Computed values

the gas-phase dissociative electron attachment e⁻ + Si(OMe) → Si⁻ + OCH3 was studied in r2SCAN-D4//ωB97X-D3(BJ) (remark: not checked against measurements), where its thermochemical onset at 0 K equals 2.84 eV.
A Hf atom (bonded to 4 N, and to O of the surface) of intact adsorbed Hf(NMe2)4 on bare MgO(100) (coverage 0.71 per nm²) was studied in PBEsol ΔSCF on r2SCAN+rVV10 geometries (remark: its lab check passed, but had no case like this; its calibration, in a metal, may not carry over; less sure for a transition metal in a compound), where its Hf 4f7/2 binding energy (referenced to the vacuum level of the adsorbate-free surface, calibrated to one measured line) equals 19.75 eV.
An H atom (neighbours Ga at 1.60 Å (which has 3 O), In at 2.21 Å (4 O); nearest O at 2.82 and 2.87 Å) at an O vacancy holding one H (charge +1; as H on metal; the missing O was bonded to 1 In, 1 Ga and 1 Zn; nearest metals Ga at 1.8 Å, In at 2.3 Å, Zn at 2.6 Å, Ga at 3.3 Å and Zn at 3.5 Å) in amorphous indium gallium zinc oxide with an atomic ratio of In:Ga:Zn = 2:1:1 was studied in r2SCAN meta-GGA (remark: such values missed their lab check, which had only other elements; a learned potential made the glass), where its ²H NMR quadrupolar coupling parameter C_Q equals 0.068 MHz and its EFG asymmetry parameter η equals 0.22.
Within HSE06 on r2SCAN+rVV10 geometries, a free-standing (100)-cut slab of Pbca TiO2 (brookite) containing 6 layers of metal atoms (indexed with a = 9.2 Å, b = 5.4 Å, c = 5.1 Å, coverage of 1 HCl per 28 Å² on each surface) (remark: this method missed its lab check; sensitive to the arrangement of H; the k-mesh can miss a band edge) is found to have an IP (bulk VBM, average of both sides) of 9.28 eV.
The reaction [CHO2]* + HfCp(NMe2)3 → NMe2* + [CHO2]Hf(C5H5)(NMe2)2* (HfCp(NMe2)3 = (cyclopentadienyl)tris(dimethylamido)hafnium) at a full inhibitor layer of HCOOH (bound by HCOOH + OH* → CHO2* + H2O; 6.7 per nm²), less one molecule per cell, on a-HfO2 with a surface OH coverage of 6.7 per nm² (supercell area of 1.19 nm²) was studied in ωB97M-V//r2SCAN+rVV10 (remark: not checked against measurements; from a constrained structure, not a true saddle; one patch of a glass that a learned potential made; the top may be a constrained point on the way into the layer), where its apparent barrier (transition state vs. separated reactants) equals -0.62 eV.
The reaction OH* + PhCOOH → C7H5O2* + H2O (PhCOOH = benzoic acid) on a-SiO2 with a surface OH coverage of 4.1 per nm² (1.45 nm² supercell, gas pressure 10 Pa) was studied in transition-state theory on r2SCAN+rVV10 (remark: this method missed its lab check on sticking probabilities; an unconfirmed saddle; one patch of a glass that a learned potential made; the slab has a lower form; with estimated vibrations), where its log10(net TOF / s⁻¹) at 150 °C, without competing reactions equals 0.2, its log10(net TOF / s⁻¹) at 250 °C, without competing reactions equals 1.1, its log10(net TOF / s⁻¹) at 350 °C, without competing reactions equals 0.8 and its log10(net TOF / s⁻¹) at 450 °C, without competing reactions equals 0.7.
La4C5Cl2 (space group C2/m, #12) (crystal structure from r²SCAN, cell edges b, c, a in order of increasing length) was studied in r2SCAN meta-GGA, where its resistivity × mean free path (constant MFP, based on direction-averaged conductivity) equals 28.9 ×10⁻¹⁶ Ω m².
Within rev-vdW-DF2, SiHCl2* on Rh(211) (remark: some starts fell apart, so it may be short-lived) is found to have a closest Cl(ads)–Rh(surf) contact of 2.42 Å, a closest Si(ads)–Rh(surf) contact of 2.39 Å, a Cl–Si bond length in the adsorbate of 2.28 Å and a Si–H bond length in the adsorbate of 1.49 Å.
a Si dangling bond (backed by three N) near the interface of Si3N4 on the polar faces of Al0.25Ga0.75N (1.0 Å into the amorphous Si3N4 from interface 2, the N face, (000-1), of Al0.25Ga0.75N against Si3N4) was studied in r2SCAN meta-GGA (remark: one site in one model; the same calculation in HSE06 missed its lab check), where its U_eff (q = 0) equals 0.39 eV.
Within r2SCAN meta-GGA, an O atom (bonded to 1 In and 2 Ga; 3.09 Å from the defect) at interstitial H (charge -1; as H on metal; nearest metals In at 1.7 Å, In at 3.1 Å, In at 3.3 Å, Ga at 3.6 Å and Zn at 3.7 Å) in amorphous indium gallium zinc oxide with an atomic ratio of In:Ga:Zn = 3:1:2 (remark: such values missed their lab check; a learned potential made the glass; usually not the lowest form at this charge) is found to have a C_Q(¹⁷O) of 5.17 MHz and an EFG asymmetry parameter η of 0.16.
NH3* dissociation to NH2* + H* on NH/Ir(111) with 5.8 NH species/nm² (A = 1.03 nm²) was studied in harmonic transition-state theory on RPBE//rev-vdW-DF2, where its log10 of the forward rate coefficient in s⁻¹ at 200 °C equals 2.9, its log10 of the forward rate coefficient in s⁻¹ at 300 °C equals 4.6, its log10 of the forward rate coefficient in s⁻¹ at 400 °C equals 5.8, its common logarithm of the rate constant of the back reaction in s⁻¹ per site, at 300 °C and unit coverages equals 8.4 and its log10 γ (reaction probability per gas-phase collision with the surface, no blocking by the layer, 300 °C) equals -11.6.
the gas-phase dissociative electron attachment e⁻ + Me2S → CH3SCH2 + H⁻ (parent molecule: dimethyl sulfide) was studied in ωB97M-V//ωB97X-D3(BJ) (remark: not checked against measurements), where its thermochemical onset at 0 K equals 3.19 eV.